With rev-vdW-DF2, we obtain for the band of the bend of OH bonded to Si (mixed with the rock of CH3 bonded to C; the higher in wavenumber of 2 such; one mode per cell) at the reacting site after the step O-HfCl3* + tBuOH → O-HfCl2(OtBu)* + HCl (earlier: HfCl4 binds at O-H and loses Cl as HCl) on OH-terminated α-cristobalite SiO2(101) with 4.9 single Si-OH groups per nm² (1.6 nm² supercell) (remark: not checked against measurements; the product may have lower forms) an infrared intensity (per cell, field normal to the surface) of 5.3 km/mol.
With r2SCAN+rVV10, we obtain for the band of the antisymmetric deformation of CH3 bonded to N (mixed with the umbrella of CH3 bonded to N; the higher in wavenumber of 2 such; 2 modes per cell) at the reacting site after the step SiMe3(NMe2) → SiMe3* + NMe2* on adsorbate-free monoclinic ZrO2(-111) (1.3 nm² supercell) (remark: not checked against measurements; the product may have lower forms) an infrared intensity (per cell, field normal to the surface) of 5.7 km/mol.
With r2SCAN+rVV10, we obtain for the band of the antisymmetric N-C stretch of CH3 bonded to N (mixed with the rock of CH3 bonded to N; the higher in wavenumber of 2 such; 2 modes per cell) at the reacting site after the step Hf(NMe2)4 → Hf(NMe2)3* + NMe2* on Ru(0001), with a quarter layer of O in hcp hollows (2×2) (1.0 nm² cell) (remark: not checked against measurements; the product may have lower forms) an infrared intensity (per cell, field normal to the surface) of 5.8 km/mol.
With rev-vdW-DF2, we obtain for the band of the C-C stretch of CH2 bonded to C and Si (mixed with the rock of CH3 bonded to C; wag of CH2 bonded to C and Si; the higher in wavenumber of 2 such; one mode per cell) at the reacting site after the step O-H* + Si(nPr)Cl3 → O-Si(nPr)Cl2* + HCl on hydroxylated monoclinic HfO2(-111), with 2.3 terminal OH and 2.3 bridging OH per nm² (1.3 nm² cell) (remark: not checked against measurements; the product may have lower forms) an infrared intensity (per cell, field normal to the surface) of 6.2 km/mol.
With rev-vdW-DF2, we obtain for the band of the bend of OH bonded to two Al (the 2nd highest in wavenumber of 4 such; 2 modes per cell) at the reacting site after the step O-H* + Si(nPr)Cl3 → O-Si(nPr)Cl2* + HCl on (0001)-oriented α-Al2O3 with a hydroxylated surface (15.3 bridging OH sites/nm²) (1.4 nm² supercell) (remark: not checked against measurements; the product may have lower forms; less sure, as it couples to atoms that were held) an infrared intensity (per cell, field normal to the surface) of 24 km/mol.
Calculations on the band of the scissor of NH2 bonded to Si (4 modes per cell) at the reacting site after the step N-H* + HfI4 → N-HfI3* + HI on β-Si3N4(0001) with 6.0 NH2 and 6.0 NH per nm² (1.5 nm² cell) with PBEsol (remark: not checked against measurements; the product may have lower forms) yield an infrared intensity (per cell, field normal to the surface) of 57 km/mol.
With rev-vdW-DF2, we obtain for the band of the scissor of NH2 bonded to Mo and N (one mode per cell) at the reacting site after the step N2H4 → NHNH2* + H* (N2H4 dissociates at a bond to H) on Mo(110) bearing 0.5 ML O at threefold hollow sites in a (2×1) arrangement (1.1 nm² supercell) (remark: not checked against measurements; the product may have lower forms) an infrared intensity (per cell, field normal to the surface) of 17 km/mol.
Calculations on the band of the Al-N stretch of NH2 bonded to Al (one mode per cell) at the reacting site after the step N-H* + Hf(NEtMe)4 → N-Hf(NEtMe)3* + HNEtMe on AlN(10-10) slab with a single H adsorbed on every top-layer N and a single NH2 on every top-layer Al (0.9 nm² supercell) with rev-vdW-DF2 (remark: not checked against measurements; the product may have lower forms) yield an infrared intensity (per cell, field normal to the surface) of 10 km/mol.
With r2SCAN+rVV10, we obtain for the band of the bend of OH bonded to Ga and W (the 3rd highest in wavenumber of 3 such; one mode per cell) at the reacting site after the step O-WF5* + H2O → O-WF4(OH)* + HF (earlier: WF6 binds at O-H and loses F as HF) on amorphous InGaZnO4 slab bearing 6.9 OH per square nanometer of surface (1.2 nm² supercell) (remark: not checked against measurements; one small patch, and a learned potential made the glass; the product may have lower forms) an infrared intensity (per cell, field normal to the surface) of 12 km/mol.
Calculations on the band of the symmetric C-H stretch of CH3 bonded to Si (3 modes per cell) at the reacting site before the step SiMe3* → SiMe2* + Me* (earlier: SiMe3(NMe2) dissociates at its bond to NMe2) on bare Al(111) (1.1 nm² cell) with PBEsol (remark: not checked against measurements) yield an infrared intensity (per cell, field normal to the surface) of 12 km/mol.
Calculations on the band of the antisymmetric Sn-O stretch of O bonded to Mo and three Sn (mixed with the Sn-O stretch of O bonded to Mo and Sn; the lower in wavenumber of 2 such; one mode per cell) at the reacting site after the step MoO2Cl2 → MoO2Cl* + Cl* on uncovered rutile SnO2(110) slab (1.3 nm² supercell) with PBEsol (remark: not checked against measurements; the product may have lower forms) yield an infrared intensity (per cell, field normal to the surface) of 0.4 km/mol.
With PBEsol, we obtain for the band of the Hf-O stretch of O bonded to two Ga and Hf (mixed with the Ga-O stretch of O bonded to two Ga and Hf; skeletal bend at Ga bonded to five O; one mode per cell) at the reacting site after the step HfCl4 → HfCl3* + Cl* on clean β-Ga2O3(010) slab (1.4 nm² supercell) (remark: not checked against measurements; other bonds also changed, which the equation doesn't show; the product may have lower forms; rough, from few k-points) an infrared intensity (per cell, summed over both in-plane directions) of 560 km/mol.